Calculations on a Pb_Ga center (site 1 of 2) in defect chalcopyrite zinc gallium telluride (sublattice concentration 1/10) with AM05 (remark: doubtful: it includes the strain energy of another functional's geometry) yield a substitution energy of 1.1 eV.
Calculations on the (10-10) face of ordered Sn0.5Ge0.5 (#186) (H-capped slab of thickness 3.7 Å) with r²SCAN yield an E_vac − E_VBM of 5.0 eV.
With GGA-PBE, we obtain for the (001) face of NbPS (#71) (slab thickness = 6.0 Å) a work function of 5.1 eV.
With LDA, we obtain for the (11-20) surface of PtTe (R-3m) (7.9 Å film) a work function of 5.1 eV.